Within r2SCAN, InGaZnO4 (R3m) with Sb on 11.1% of the In sites (1.4×10²¹ cm⁻³) (crystal with Ga and Zn in separate layers, periodic array of neutral dopants, at the undoped r2SCAN lattice, no spin-orbit coupling) (remark: not checked against measurements) is found to have a calculated mean energy of the impurity band in the gap (above the valence band edge) of 1.52 eV, a calculated bottom of the impurity band in the gap (above the valence band edge) of 1.03 eV, a calculated top of the impurity band in the gap (above the valence band edge) of 1.63 eV, a filling of the impurity band in the gap of 100 %, a share on Sb of the impurity band in the gap of 30 % and a share on Sb's neighbors of the impurity band in the gap of 52 %.

O-doped InP (F-43m, 6.25% of P sites substituted, 1.2×10²¹ cm⁻³) (without spin-orbit coupling, r2SCAN+rVV10 cell size and shape kept as before doping, periodically spaced neutral dopants) was studied in HSE06 on r2SCAN geometries (remark: not checked against measurements; its carriers are neither clearly free nor bound), where its calculated mean energy of the impurity band in the gap (above the valence band edge) equals 1.45 eV, its calculated bottom of the impurity band in the gap (above the valence band edge) equals 0.47 eV, its calculated top of the impurity band in the gap (above the valence band edge) equals 1.56 eV, its filling of the impurity band in the gap equals 50 %, its share on O of the impurity band in the gap equals 7 % and its share on O's neighbors of the impurity band in the gap equals 39 %.

Ge-substituted 3C-SiC (F-43m, 0.926% of the C sublattice, dopant concentration 4.5×10²⁰ cm⁻³) (periodic neutral impurities, r2SCAN lattice of the undoped host, spin-orbit coupling neglected) was studied in r2SCAN (remark: not checked against measurements; the valence band edge is ill-defined), where its calculated mean energy of the impurity band in the gap (above the valence band edge) equals 0.21 eV, its calculated bottom of the impurity band in the gap (above the valence band edge) equals 0.14 eV, its calculated top of the impurity band in the gap (above the valence band edge) equals 0.30 eV, its filling of the impurity band in the gap equals 100 %, its share on Ge of the impurity band in the gap equals 22 % and its share on Ge's neighbors of the impurity band in the gap equals 16 %.

Within TASK on r2SCAN geometries, InGaZnO4 (R3m) with Sb on 11.1% of the Ga sites (1.4×10²¹ cm⁻³) (crystal with Ga and Zn in separate layers, periodic array of neutral dopants, at the undoped r2SCAN lattice, no spin-orbit coupling) (remark: not checked against measurements) is found to have a calculated mean energy of the impurity band in the gap (above the valence band edge) of 1.89 eV, a calculated bottom of the impurity band in the gap (above the valence band edge) of 1.51 eV, a calculated top of the impurity band in the gap (above the valence band edge) of 1.99 eV, a filling of the impurity band in the gap of 100 %, a share on Sb of the impurity band in the gap of 32 % and a share on Sb's neighbors of the impurity band in the gap of 49 %.